amorphous Ga-Zn oxide (Ga:Zn = 5:1), Ga atom (bonded to 5 O; 3.01 Å from the defect) at an O vacancy holding two H (charge 0; as two H on metals; the missing O was bonded to 3 Ga; nearest metals Ga at 1.9 Å, Ga at 2.1 Å, Ga at 2.6 Å, Ga at 3.0 Å and Ga at 3.4 Å) by r2SCAN (remark: such values missed their lab check; a learned potential made the glass) → quadrupole coupling C_Q of ⁷¹Ga 25.5 MHz, field-gradient asymmetry η 0.28
indium gallium oxide (amorphous, 1 In per 5 Ga), Ga atom (bonded to 5 O at 1.87 to 2.08 Å), pristine, quenched model 5 by r2SCAN (remark: such values missed their lab check; a learned potential made the glass; the sign means little, as η is near 1) → quadrupole coupling C_Q of ⁷¹Ga 5.2 MHz, field-gradient asymmetry η 0.92
amorphous Ga-Zn oxide (Ga:Zn = 2:1), Ga atom (bonded to 4 O at 1.84 to 1.87 Å), defect-free, quenched sample 7 by r2SCAN (remark: such values missed their lab check; a learned potential made the glass) → quadrupole coupling C_Q of ⁷¹Ga -15.4 MHz, field-gradient asymmetry η 0.73
a-InGaZnO (In:Ga:Zn = 1:4:1), Ga atom (bonded to 5 O; 3.53 Å from the defect) at an O vacancy (charge 0; the missing O was bonded to 1 In, 1 Ga and 1 Zn; nearest metals Ga at 1.5 Å, In at 1.8 Å, Zn at 2.5 Å, Ga at 3.3 Å and Ga at 3.5 Å) by r2SCAN (remark: such values missed their lab check; a learned potential made the glass) → quadrupole coupling C_Q of ⁷¹Ga -15.1 MHz, field-gradient asymmetry η 0.18
indium gallium oxide (amorphous, 1 In per 2 Ga), Ga atom (bonded to 5 O at 1.86 to 2.06 Å), pristine, quenched model 6 by r2SCAN (remark: such values missed their lab check; a learned potential made the glass) → quadrupole coupling C_Q of ⁷¹Ga -7.1 MHz, field-gradient asymmetry η 0.64
a-InGaZnO (In:Ga:Zn = 2:3:1), Ga atom (bonded to 4 O; to 5 O without the defect; 2.97 Å from the defect) at an O vacancy (charge 0; the missing O was bonded to 2 Ga and 1 Zn; nearest metals Ga at 1.5 Å, Zn at 1.8 Å, In at 2.5 Å, Ga at 3.0 Å and Zn at 3.2 Å) by HSE06 on r2SCAN geometries (remark: such values missed their lab check; a learned potential made the glass) → quadrupole coupling C_Q of ⁷¹Ga 20.8 MHz